Calculated properties

formula	space group	case	functional	remark	result	experimental value
HfNbCN	P3m1	(11-20) surface, 6.2 Å film	DFT-PBEsol	-	mean NN distance 2.093 Å; z_max − z_min of the slab's atomic positions 4.629 Å; shortest interatomic distance d_min 2.010 Å	-
CoMo2S4	C2/m, #12	-	DFT-PBE	-	density of states within about 0.2 eV of the Fermi energy 0.537 states/eV per atom	-
Al2GaScO6	Cm, #8	neutral Al vacancy (site 2 of 2), 30-atom cell	DFT (r2SCAN)	-	total spin magnetic moment of the cell 3 Bohr magnetons; largest local magnetic moment (spin contribution) 0.717 Bohr magnetons	-
V4Ta	-	thin (110)-oriented layer, about 8 Å thick ({321} on the underlying cubic axes), with Ti for the outermost V	DFT-PBE	-	density of states within about 0.2 eV of the Fermi energy 1.488 states/eV per atom	-
ordered Sn0.25Si0.75	Fmm2, #42	-	rSCAN	doubtful: it includes the strain energy of another functional's geometry	heat of formation 0.22 eV/atom	-
Si2CGe	P3m1, #156	neutral Si vacancy (next to 4 Ge), 32-atom cell	r²SCAN+D3(BJ)-ATM	doubtful	density of states within about 0.4 eV of the Fermi energy 0.121 states/eV per atom	-
3R-MoTe2	-	ultrathin sheet, 1 layer	DFT (LDA)	-	ionization energy 5.10 eV	MoTe2 (P63/mmc): ionisation energy = 4.9 eV ((0001) face, photoemission)
rock-salt CaO (001) surface	Fm-3m, #225	9.6 Å film	DFT-PBEsol	-	mean NN distance 2.338 Å; z_max − z_min of the slab's atomic positions 7.104 Å; shortest interatomic distance d_min 2.334 Å	-
CoPd2Ni2	I4mm	(110) surface, 7.4 Å film	DFT-PBE	-	WF 4.63 eV	-
Mo2ZrN3 (010) surface	Cmc21, #36	22.5 Å film	DFT-PBEsol	-	specific surface energy 1.94 J m-2	-
zinc-blende GaP (110) surface	F-43m, #216	5.8 Å film	DFT-PBEsol	-	calculated energy band gap 0.44 eV	GaP (F-43m): band gap = 2.24 eV (p-type)
InSe	R3m	sheet, 2 layers	PBE0@PBE	-	ionization energy 6.33 eV	-
TiNb2MoN4	P-6m2	(11-20) surface, 4.4 Å film	DFT-PBE	-	density of states within about 0.2 eV of the Fermi energy 0.519 states/eV per atom	-
MnP-type PdSi	Pnma	(010) surface, 3.5 Å film	DFT-PBEsol	-	mean NN distance 2.328 Å; z_max − z_min of the slab's atomic positions 1.456 Å; shortest interatomic distance d_min 2.328 Å	-
NiFeP	P-62m, #189	neutral Ni on the Fe site, 27-atom cell	DFT-PBEsol	-	density of states within about 0.4 eV of the Fermi energy 0.584 states/eV per atom; spin polarization near the Fermi level -48.27 %; total spin magnetic moment of the cell 8.973 Bohr magnetons; largest local magnetic moment (spin contribution) 1.300 Bohr magnetons	-
InCu2ScO4	C2/m, #12	-	DFT-PBEsol	doubtful	directional harmonic mean hole mass ⟨1/mh*⟩⁻¹ 3.340 m_e	-
MgPbO2 (100) surface	P4/nmm, #129	9.6 Å film	hybrid DFT (HSE06)	-	calculated energy band gap 2.30 eV	-
Zr2CN	P4/mmm, #123	neutral Zr vacancy (next to 2 C and 4 N), 32-atom cell	DFT-PBEsol	-	density of states within about 0.4 eV of the Fermi energy 0.205 states/eV per atom	-
antiperovskite Ca3PbO	Pm-3m	-	DFT (LDA)	doubtful	arithmetic mean of the Voigt and Reuss shear moduli 52.30 GPa; VRH Young's modulus 123.9 GPa; C11 125.6 GPa; C12 35.52 GPa; C44 57.78 GPa; Poisson's ratio (Voigt–Reuss–Hill average) 0.185	-
CrLiSSe (11-20) surface	R3m, #160	5.4 Å film	DFT-PBE	-	largest local magnetic moment (spin contribution) 2.918 Bohr magnetons	-
ordered Hf0.5Ti0.5WO4	P1, #1	-	PET-OMat-S (machine-learned potential)	-	B0 207 GPa	-
YLaO3 (11-20) surface	P3m1, #156	5.7 Å film	DFT-PBE	-	calculated min. direct gap 2.583 eV	-
TiGeSi (001) surface	C2/c, #15	4.4 Å film	DFT-PBE	-	density of states within about 0.2 eV of the Fermi energy 0.721 states/eV per atom	-
Mg5SSe3Te	Imm2	(100) surface, 8.6 Å film	TPSS	-	ionization energy 5.51 eV	-
ordered In0.5Ga0.5As	P3m1, #156	-	DFT-PBEsol	-	lattice constant a 4.140 Å; lattice parameter c 6.845 Å	-
RbInTe2	I4/mcm	(101) surface, 8.5 Å film	DFT-PBEsol	-	calculated min. direct gap 1.499 eV	-
Ga3As2Sb	I-4m2, #119	-	hybrid DFT (HSE06)	doubtful: the result may owe much to the strain of another method's geometry	calculated energy band gap 0.59 eV	-
VMoS2Te2	P3m1, #156	neutral Mo on the vanadium site, 24-atom cell, from the pure elements	PBE+D3(BJ)	-	E_form 0.38 eV	-
SiO2	Pna21, #33	neutral O vacancy (site 1 of 2), 24-atom cell	DFT-PBE	-	mean radial shift ⟨Δr⟩ of the defect's first neighbours (negative if inward) -0.305 Å; largest displacement of a host atom 0.686 Å	-
VHf3O8	Cm, #8	-	DFT-PBE	doubtful	directional harmonic mean hole mass ⟨1/mh*⟩⁻¹ 7.593 m_e	-
AlIn2Sb3	I-4m2, #119	Ga substituting for Al, 1 in 5	r²SCAN+D3(BJ)	-	calculated largest energy gap near the Fermi level 0.483 eV; calculated occupied-unoccupied gap 0.483 eV	-
Ni2LaB2C (100) surface	I4/mmm, #139	5.7 Å film	r²SCAN+rVV10	-	density of states within about 0.2 eV of the Fermi energy 0.511 states/eV per atom	-